First-principles data

RbAgInCl6 (#5) | GGA-PBEsol | minimum optical phonon frequency ω_min at the Γ point (imaginary modes negative): 38.58 cm-1
Mn3Fe5 (R-3m) | MEAM (force field) (remark: not the ground state) | minimum optical phonon frequency ω_min at the Γ point (imaginary modes negative): 40.14 cm-1
Co7Pt6 (#166) | GGA-PBEsol | minimum optical phonon frequency ω_min at the Γ point (imaginary modes negative): 44.92 cm-1
HfTiGe (#189) | GGA-PBEsol | minimum optical phonon frequency ω_min at the Γ point (imaginary modes negative): 108.1 cm-1
NiCuTe (#129) | PET-OMat-S (machine-learned potential) | minimum optical phonon frequency ω_min at the Γ point (imaginary modes negative): 64.89 cm-1
Ga2Se5 (#12) | PET-MAD-S 1.6+D3(BJ) (machine-learned potential) | minimum optical phonon frequency ω_min at the Γ point (imaginary modes negative): -67.83 cm-1
Ti2NbSi6 (#21) | GGA-PBEsol | minimum optical phonon frequency ω_min at the Γ point (imaginary modes negative): 128.0 cm-1
ordered YTe0.5S0.5 (#194) | PET-MAD-S 1.6 (machine-learned potential) | minimum optical phonon frequency ω_min at the Γ point (imaginary modes negative): 74.13 cm-1
PtGaSi (#129) | PET-OMat-S (machine-learned potential) | minimum optical phonon frequency ω_min at the Γ point (imaginary modes negative): 79.50 cm-1
Cu2SiSe3 (#44) | PET-MAD-S 1.6 (machine-learned potential) | minimum optical phonon frequency ω_min at the Γ point (imaginary modes negative): 59.62 cm-1
K2ThAu2Te4 (#12) | GGA-PBEsol | minimum optical phonon frequency ω_min at the Γ point (imaginary modes negative): 23.19 cm-1
TiV2Ir (F-43m) | GGA-PBEsol | minimum optical phonon frequency ω_min at the Γ point (imaginary modes negative): 209.5 cm-1